Computed values

- WF6 adsorbed on AlN(0001), with OH on three in four of the top Al atoms and H2O on the rest, coverage 1.00 per nm², intact: RPBE-D3//r2SCAN+rVV10 (remark: not checked against measurements; the slab has an unscreened polarization field; the surface is metastable, as it has a lower form; a bond of the surface opens) ΔE_ads (negative means binding) -0.98 eV
- the gas-phase oxidative addition TaHCp2 + H2O → TaH2Cp2(OH): r2SCAN-D4//ωB97X-D3(BJ) (remark: the same calculation in ωB97M-V missed its lab check on activation energies; strong spin-orbit coupling is left out) ΔH‡ (298 K, singlet path, vs. separated reactants) -8.6 kJ mol⁻¹